Hf0.5Zr0.5O2 in the polar orthorhombic Pca2_1 structure with La replacing 12.5% and Ge replacing 6.25% of the cations, charge-balanced by vacancies on 3.12% of the O sites (no applied stress, one quasirandom Hf13Zr13La4Ge2O62 supercell, lowest-energy route found for polarity inversion of 32 f.u., path unconstrained) was studied in r²SCAN+rVV10 (remark: not checked against measurements), where its switching barrier equals 93.8 meV per formula unit.

Within r²SCAN+rVV10, polar orthorhombic (Pca21) Hf0.5Zr0.5O2 with Ta on 3.12% of the cation sites and N on 1.56% of the anion sites (σ = 0, Zr16Hf15TaO63N SQS (one configuration), homogeneous P reversal through Pbcm, O anions traversing the metal planes) (remark: not checked against measurements) is found to have a switching barrier of 146.1 meV per formula unit, an energy of the reversed state relative to the start, with the dopants left in place of 4.3 meV per formula unit and a spontaneous polarization (half the charge switched along c) of 67.2 μC/cm².

Within HSE06 on r²SCAN+rVV10 geometries, polar orthorhombic (Pca21) Hf0.5Zr0.5O2 with Al on 12.5% of the cation sites, Ti on 6.25% of the cation sites and compensating vacancies on 3.12% of the O sites (stress-free, one quasi-random Hf13Zr13Al4Ti2O62 cell, lowest unconstrained path found for polarization reversal in 32 formula units) (remark: not checked against measurements; a more distorted form of the stress-free polar phase is lower) is found to have a switching barrier of 12.4 meV per formula unit.

Within GGA-PBEsol, the polar o-phase of ZrO2 (Pca2₁) ((111)-oriented film under 0% epitaxial (biaxial) strain, coherent switching by the shift-across (SA) path through Pbcm) (remark: not checked against measurements) is found to have a switching barrier of 138.3 meV per formula unit and a spontaneous polarization (half the charge switched along c) of 66.2 μC/cm².

polar orthorhombic (Pca21) ZrO2 with Al on 6.25% of the cation sites, Ce on 3.12% of the cation sites and compensating vacancies on 1.56% of the O sites (stress-free, one quasi-random Zr29Al2CeO63 cell, uniform polarization reversal through the tetragonal structure) was studied in GGA-PBEsol (remark: not checked against measurements), where its switching barrier equals 22.1 meV per formula unit, its energy of the reversed state relative to the start, with the dopants left in place equals 15.9 meV per formula unit and its spontaneous polarization (half the charge switched along c) equals 44.5 μC/cm².

Ce-substituted Pca2₁ Hf0.5Zr0.5O2, 18.8% of cation sites (0 GPa, one Hf13Zr13Ce6O64 quasirandom supercell, spatially uniform +P to −P switching, tetragonal pathway) was studied in GGA-PBEsol (remark: not checked against measurements), where its switching barrier equals 19.5 meV per formula unit, its energy of the reversed state relative to the start, with the dopants left in place equals 2.2 meV per formula unit and its spontaneous polarization (half the charge switched along c) equals 44.1 μC/cm².

wurtzite Al0.75Sc0.25N with 8.33% La on the cation sublattice (film orientation (0001), biaxial strain +3%, one Al32Sc12La4N48 SQS, switching path: uniform, via layered hexagonal) was studied in DFT-LDA (remark: not checked against measurements), where its switching barrier equals 136.4 meV per formula unit, its energy of the reversed state relative to the start, with the dopants left in place equals 26.1 meV per formula unit and its spontaneous polarization (half the charge switched along c) equals 89.3 μC/cm².

polar o-Hf0.5Zr0.5O2 co-doped on the cation sublattice with Lu (12.5%) and Nb (12.5%) (σ = 0, Hf12Zr12Lu4Nb4O64 SQS (one configuration), homogeneous P reversal through Pbcm, O anions traversing the metal planes) was studied in DFT-LDA (remark: not checked against measurements), where its switching barrier equals 136.2 meV per formula unit, its energy of the reversed state relative to the start, with the dopants left in place equals -0.1 meV per formula unit and its spontaneous polarization (half the charge switched along c) equals 65.9 μC/cm².

Within HSE06 on r²SCAN+rVV10 geometries, Hf0.5Zr0.5O2 in the polar orthorhombic Pca2_1 structure with Al replacing 12.5% and Ce replacing 6.25% of the cations, charge-balanced by vacancies on 3.12% of the O sites (σ = 0, Hf13Zr13Al4Ce2O62 SQS (one configuration), homogeneous P reversal through Pbcm, O anions traversing the metal planes) (remark: not checked against measurements) is found to have a switching barrier of 195.4 meV per formula unit.

wurtzite Al0.75Sc0.25N with 12.5% In on the cation sublattice (fully relaxed, one Al30Sc12In6N48 SQS, uniform switching through the layered hexagonal (P6_3/mmc) structure) was studied in HSE06 on r²SCAN+rVV10 geometries (remark: not checked against measurements), where its switching barrier equals 158.8 meV per formula unit.

vacancy-compensated Mg-doped Pca2₁ HfO2, Mg on 3.12% of cation sites and vacancies on 1.56% of O sites ((111) thin film, in-plane biaxial strain +2%, one Hf31MgO63 quasirandom supercell, homogeneous ferroelectric switching with the path passing through the tetragonal polymorph) was studied in r²SCAN+rVV10 (remark: not checked against measurements; the tetragonal structure is distorted), where its switching barrier equals 50.6 meV per formula unit, its energy of the reversed state relative to the start, with the dopants left in place equals 6.8 meV per formula unit, its spontaneous polarization (half the charge switched along c) equals 45.1 μC/cm² and its spontaneous polarization (normal to the film) equals 25.7 μC/cm².

Within r2SCAN meta-GGA, wurtzite Al0.75Sc0.25N with Zn on 6.25% of the cation sites and compensating vacancies on 2.08% of the N sites (stress-free, one quasi-random Al33Sc12Zn3N47 cell, lowest unconstrained path found for polarization reversal in 48 formula units) (remark: not checked against measurements) is found to have a switching barrier of 72.9 meV per formula unit.

Within r2SCAN meta-GGA, wurtzite-type AlN with yttrium on 8.33% of the cation sites, segregated to every second (0001) plane (free of stress, Al44Y4N48 per cell, easiest unconstrained route found for 180° polarization switching in 48 formula units) (remark: not checked against measurements) is found to have a switching barrier of 78.8 meV per formula unit.

Hf0.5Zr0.5O2 in the polar orthorhombic Pca2_1 structure with Ga replacing 3.12% and Sc replacing 3.12% of the cations, charge-balanced by vacancies on 1.56% of the O sites (no applied stress, one quasirandom Hf15Zr15GaScO63 supercell, lowest-energy route found for polarity inversion of 32 f.u., path unconstrained) was studied in r2SCAN meta-GGA (remark: not checked against measurements), where its switching barrier equals 42.5 meV per formula unit.

Zn/Si co-substituted wurtzite Al0.75Sc0.25N with cation-site fractions of 2.08% Zn and 2.08% Si (fully relaxed, one Al34Sc12SiZnN48 SQS, uniform switching through the layered hexagonal (P6_3/mmc) structure) was studied in HSE06 on r²SCAN+rVV10 geometries (remark: not checked against measurements), where its switching barrier equals 125.7 meV per formula unit.

wurtzite AlN with 33.3% Lu on the cation sublattice ((0001) film biaxially strained by +3%, one Al32Lu16N48 SQS, P reversal in 48 f.u., lowest path found, path unconstrained) was studied in r²SCAN+rVV10 (remark: not checked against measurements), where its switching barrier equals 43.1 meV per formula unit.

polar orthorhombic (Pca21) HfO2 ((001) film at +1% biaxial strain, uniform polarization reversal with oxygen crossing the cation planes, through Pbcm) was studied in DFT-LDA (remark: not checked against measurements), where its switching barrier equals 163.5 meV per formula unit and its spontaneous polarization (half the charge switched along c) equals 67.9 μC/cm².

Within DFT-LDA, polar o-HfO2 co-doped on the cation sublattice with Sc (6.25%) and Ta (6.25%) (no applied stress, one quasirandom Hf28Sc2Ta2O64 supercell, lowest-energy route found for polarity inversion of 32 f.u., path unconstrained) (remark: not checked against measurements) is found to have a switching barrier of 55.1 meV per formula unit.

Within GGA-PBEsol, vacancy-compensated Ca-doped Pca2₁ ZrO2, Ca on 6.25% of cation sites and vacancies on 3.12% of O sites (no applied stress, one quasirandom Zr30Ca2O62 supercell, lowest-energy route found for polarity inversion of 32 f.u., path unconstrained) (remark: not checked against measurements; the polar phase is strongly distorted) is found to have a switching barrier of 20.6 meV per formula unit.

wurtzite AlN with 8.33% Dy on the cation sublattice (fully relaxed, one Al44Dy4N48 SQS, uniform switching through the layered hexagonal (P6_3/mmc) structure) was studied in DFT-LDA (remark: not checked against measurements), where its switching barrier equals 183.7 meV per formula unit, its energy of the reversed state relative to the start, with the dopants left in place equals 0.5 meV per formula unit and its spontaneous polarization (half the charge switched along c) equals 128.2 μC/cm².

Si-substituted Pca2₁ HfO2, 3.12% of cation sites (σ = 0, Hf31SiO64 SQS (one configuration), homogeneous P reversal through Pbcm, O anions traversing the metal planes) was studied in r²SCAN+rVV10 (remark: not checked against measurements), where its switching barrier equals 180.1 meV per formula unit, its energy of the reversed state relative to the start, with the dopants left in place equals 0.1 meV per formula unit and its spontaneous polarization (half the charge switched along c) equals 73.3 μC/cm².

vacancy-compensated Gd-doped Pca2₁ ZrO2, Gd on 6.25% of cation sites and vacancies on 1.56% of O sites (biaxially strained (+3%) (001) film, single Zr30Gd2O63 SQS, coherent polarization reversal, O-crossing path through Pbcm (cation planes traversed)) was studied in GGA-PBEsol (remark: not checked against measurements), where its switching barrier equals 154.8 meV per formula unit, its energy of the reversed state relative to the start, with the dopants left in place equals 11.6 meV per formula unit and its spontaneous polarization (half the charge switched along c) equals 71.4 μC/cm².

Si-substituted Pca2₁ ZrO2, 6.25% of cation sites ((001) thin film, in-plane biaxial strain -1%, one Zr30Si2O64 quasirandom supercell, homogeneous ferroelectric switching with the path passing through the tetragonal polymorph) was studied in DFT-LDA (remark: not checked against measurements), where its switching barrier equals 29.4 meV per formula unit, its energy of the reversed state relative to the start, with the dopants left in place equals 12.9 meV per formula unit and its spontaneous polarization (half the charge switched along c) equals 49.9 μC/cm².

wurtzite AlN with 41.7% Gd on the cation sublattice (no applied stress, one quasirandom Al28Gd20N48 supercell, lowest-energy route found for polarity inversion of 48 f.u., path unconstrained) was studied in r2SCAN meta-GGA (remark: not checked against measurements), where its switching barrier equals 28.3 meV per formula unit.